We ran r2SCAN+U on LaFe12O19 (space group P63/mmc) and found that its hole eff. mass (ab plane) is 9.4 m₀.

We ran r2SCAN+rVV10 on CsHg2InBr4 (space group P1) and found that its valence-band hole effective mass at an angle of 10° to the reciprocal axis a* is 0.84 m₀, its hole effective mass mh* at 14° from the (001) normal is 3.0 m₀ and its hole effective mass mh* at 12° from [010] is 12 m₀.

When ordered InSb0.5P0.5 (space group Cm, No. 8) is calculated with r2SCAN+rVV10, the b-axis hole effective mass is 0.079 m₀, the hole effective mass mh* at 24° from the (001) normal is 0.49 m₀ and the mh* along [10−1] is 3.2 m₀.

We ran r2SCAN on NaTbP2S6 (space group P-1) and found that its hole effective mass along a direction 5° from [11−1] is 1.1 m₀, its hole effective mass along a direction 15° from [111] is 2.6 m₀ and its hole effective mass along a direction 14° from [1−10] is 9.6 m₀.